Simulation summary

Formula  Space group  Case  Functional  Remark  Result  experiment
Ni4Mn3Cu  Fmm2, no. 42  -  r2SCAN+rVV10  -  magnetic moment 1.74 μ_B/atom  -
Ga5AlSb4As2  P3m1, no. 156  -  MACE-MPA-0 (machine-learned potential)  without LO-TO splitting  highest-frequency Γ mode without LO–TO splitting 274 cm-1  -
chalcopyrite BeGeP2  -  -  GGA-PBEsol  -  mean atomic volume 17.2 Å^3/atom  -
Pb4CdSTe4  R-3m, no. 166  -  CHGNet 0.3.0 (machine-learned potential)  without LO-TO splitting  highest-frequency Γ mode without LO–TO splitting 196 cm-1  -
Cs2Na2SeTe  P4mm, no. 99  -  r²SCAN  -  mean atomic volume 37.1 Å^3/atom  -
Pd4Ge  Cmmm  -  HSE  -  B0 158 GPa  -
TiV3NiZn  I4/mmm, no. 139  -  BEEF-vdW  -  density of states N(E) averaged over approximately EF ± 0.4 eV 1.109 states/eV per atom  -
Mo3As2P  P-62c  -  HSE  -  calculated bandgap 0.00 eV  -
BaSrMnWO6  F-43m, no. 216  -  r²SCAN  -  mean atomic volume 13.4 Å^3/atom  -
PbCd2Te3  Imm2  -  HSE  -  calculated bandgap 1.83 eV  -
Hg3SSe2  P3m1, no. 156  -0.8% uniaxial strain along [11-20]  Stillinger-Weber (force field)  without LO-TO splitting  highest-frequency Γ mode without LO–TO splitting 339 cm-1  -
CsAuCaTe2  Cmme  -  r²SCAN  -  electron band mass 0.62 m_0  -
Hg2SnGeAs4  I-42m, no. 121  -  PET-MAD-S 1.6 (machine-learned potential)  -  elastic stiffness coefficient c44 35.60 GPa; Γ-point frequency of the computational cell's topmost phonon branch 250.5 cm-1; Poisson's ratio (Hill) 0.319; polycrystalline longitudinal elastic wave velocity vl 3.677 km s⁻¹; speed of sound (shear waves, polycrystal) 1.897 km s⁻¹; θD from the mean sound velocity 210.9 K  -
Au3SnBiSb  Cmcm, no. 63  -  r2SCAN-L  -  density of states N(E) averaged over approximately EF ± 0.4 eV 0.462 states/eV per atom  -
In5GaAl2O12  P1, no. 1  +1% biaxial strain in the (100) plane  r²SCAN  -  strain-induced change in total energy 1.833 meV atom⁻¹; average in-plane stress (tensile positive) 2.526 GPa  -
MgO  P42/mnm, no. 136  -  GGA-PBEsol  -  average high-frequency dielectric constant 2.995; long-wavelength refractive index n∞ averaged over polarisation directions 1.731; linear birefringence (e-ray index minus o-ray index) -0.017  MgO (NaCl type, Fm-3m): electronic permittivity = 2.95 (infrared reflectivity oscillator fit); MgO (fcc, Fm-3m): refractive index = 1.736 (at 589 nm)